Computed values

compound; symmetry; method; result; lab value
SrPt2ZnSi2; P-3m1; r²SCAN; "mean Bader charge on strontium atoms 1.44 e; mean Bader charge on platinum atoms -1.64 e; mean Bader charge on zinc atoms 0.62 e; mean Bader charge on silicon atoms 0.61 e"; -
Mn2CrGa; Fm-3m; r²SCAN; "single-crystal elastic constant C11 121 GPa; single-crystal elastic constant C12 79.9 GPa; single-crystal elastic constant C44 91.2 GPa"; -
Ag2Au9In; P4/mmm; r²SCAN; "interband part of Im ε(ω) at a photon energy of 3 eV 8.4; interband part of Im ε(ω) at a photon energy of 5 eV 4.3"; -
MgAgAu2; I4/mmm; r²SCAN; "interband part of Im ε(ω) at a photon energy of 3 eV 3.9; interband part of Im ε(ω) at a photon energy of 5 eV 4.4"; -
MgPt6In; P4/mmm; r²SCAN; "Pt 5d orbital occupancy per atom 9.0; mean energy of the filled platinum 5d states measured from the Fermi level -3.21 eV; In 5s orbital occupancy per atom 1.2; mean energy of the filled indium 5s states measured from the Fermi level -6.23 eV; In 5p orbital occupancy per atom 2.1; mean energy of the filled indium 5p states measured from the Fermi level -4.73 eV"; -
AgCuZrS3; Pnma; r²SCAN; "⟨V_Bader⟩(Ag) 20.6 Å3; ⟨V_Bader⟩(Cu) 11.5 Å3; ⟨V_Bader⟩(Zr) 12.3 Å3; ⟨V_Bader⟩(S) 25.5 Å3"; -
VCrMn2; P4/mmm; r²SCAN; "bare plasma frequency ωpl 4.82 eV; square root of the mean-square Fermi velocity 6.35 ×10⁵ m/s; ρλ 13.7 ×10⁻¹⁶ Ω m²; smallest principal plasma frequency 4.79 eV; ħω_p (max) 4.88 eV; figure of merit ρλ along the optimal transport axis 13.4 ×10⁻¹⁶ Ω m²"; -
Cs2PuBr4Cl2; C2/m; r²SCAN+U; "mean energy of the filled bromine 4p states measured from the valence band edge -1.02 eV; Cl 3p orbital occupancy per atom 5.4; mean energy of the filled chlorine 3p states measured from the valence band edge -1.57 eV"; -
Rb3PdBr6; P21/c; r²SCAN+rVV10; "formation energy relative to the convex hull 74 meV/atom; cohesive energy Ec 2.89 eV/atom; density ρ 4.02 g/cc"; -
Nd2Cu2Cd; Cmmm; r²SCAN; "ε′(633 nm) -7.0; ε2 at 633 nm 13"; -
C3H4ON2S; P-1; r²SCAN+rVV10; "EFG Vzz (O) -14.6 ×10²¹ V/m²; ηQ(O) 0.27; magnitude of the O quadrupole coupling constant 9.02 MHz; O NQR frequency ν_NQR (highest line) 2.67 MHz; EFG Vzz (S) 20.1 ×10²¹ V/m²; ηQ(S) 0.69"; -
Sc5N4; R-3m; r²SCAN; "mean Bader charge on scandium atoms 1.68 e; mean Bader charge on nitrogen atoms -1.93 e"; -
Cs2BaSrBr6; P21/c; r²SCAN+rVV10; "hole eff. mass (2° from a) 8.2 m₀; mh* (∥ b) 16 m₀; hole mass 2° off the ab-plane normal 18 m₀"; -
Mn2Pd4AlSn; R-3m; r²SCAN + SOC; "magnetocrystalline anisotropy constant 0.19 MJ/m³; anisotropy energy E_ani 0.072 meV per magnetic atom; μ₀H_a 0.57 T; dimensionless magnetic hardness (κ) 0.59; upper limit of the energy product 135 kJ/m³; spin magnetisation 0.82 T"; -
BaMo2O3(PO4)(P2O7); Cc; HSE; calculated smallest direct gap 2.03 eV; -
Fe6NiGaN2; Fm-3m; r²SCAN; "bare plasma frequency ωpl 3.11 eV; square root of the mean-square Fermi velocity 2.07 ×10⁵ m/s; ρλ 14.2 ×10⁻¹⁶ Ω m²; spin polarization P of the electric current 34 %"; -
Ag2SnTe2; Pm; r²SCAN+rVV10; electron effective mass m* 0.27 m₀; -
C12H21NO3S; P21; r²SCAN+rVV10 shifted to the HSE06 gap; "refractive index along the b axis at 589 nm 1.61; principal refractive index at 589 nm (axis inclined 21° to c) 1.62; principal refractive index at 589 nm (18° from a) 1.65"; -
Ra2LaCu2CoO7; Pmmm; r²SCAN+U; largest local spin moment inside an integration sphere 1.70 μ_B; -
LaScGe; I4/mmm; r²SCAN; "closest Sc–Ge contact distance 2.92 Å; closest La–Ge contact distance 3.24 Å"; -
CsRb2As2; C2/m; r²SCAN+rVV10; E_f -0.50 eV/atom; -
Fe14CoAl; Cmmm; r²SCAN; E_f -0.07 eV/atom; -
C2H3N3O4SZn; P-1; r²SCAN+rVV10; "rigidity modulus 12.4 GPa; Young's modulus 32.6 GPa; Poisson's ratio (μ) 0.31; density ρ 2.62 g/cc; bulk modulus B 25.7 GPa; elastic anisotropy (universal index) 4.6"; -
CrMoTe4; P1; r²SCAN+rVV10; "Te 5p orbital occupancy per atom 4.2; mean energy of the filled tellurium 5p states measured from the Fermi level -2.94 eV"; -
Ba3(BO3)As; P63/mmc; r²SCAN; "electron density-of-states effective mass 1.9 m₀; Nc at 300 K 6.6e+19 per cm³; spacing of the two lowest CBs 0.00 eV; hole mass 0.77 m₀; density of states effective mass of holes 3.8 m₀; effective DOS Nv (T = 300 K) 1.8e+20 per cm³"; -
6R-PbI2; -; r²SCAN; r2SCAN band gap before spin-orbit correction 2.65 eV; PbI2 (P-3m1): band gap = 2.52 eV (bulk crystal)
Sr2Pd4Ga3Ge; P-4m2; r²SCAN; "ε′(633 nm) -13; ε2 at 633 nm 10"; -
Au2GaTa2Se4; P3m1; r²SCAN+rVV10; "closest Au–Ga contact distance 2.58 Å; closest Ta–Se contact distance 2.58 Å"; -
AgScS2; C2/m; r²SCAN shifted to the HSE06 gap; "principal refractive index at 589 nm (axis inclined 10° to c) 2.75; refractive index along the b axis at 589 nm 2.86; principal refractive index at 589 nm (21° from a) 2.97"; -
Ba5Si2Te; I4/mcm; r²SCAN; number of electrons per f.u. not assigned to any atom 0.08; -
AgSeH; Aem2; r²SCAN+rVV10 shifted to the HSE06 gap; "index of refraction for a-polarized light (589 nm) 2.56; refractive index along the b axis at 589 nm 2.60; real part of the refractive index for E ∥ c at 589 nm 2.70"; -
TiRhP; P-62m; r²SCAN; "bare plasma frequency ωpl 1.82 eV; square root of the mean-square Fermi velocity 2.11 ×10⁵ m/s; ρλ 33.0 ×10⁻¹⁶ Ω m²; smallest principal plasma frequency 1.70 eV; ħω_p (max) 2.05 eV; figure of merit ρλ along the optimal transport axis 27.2 ×10⁻¹⁶ Ω m²"; -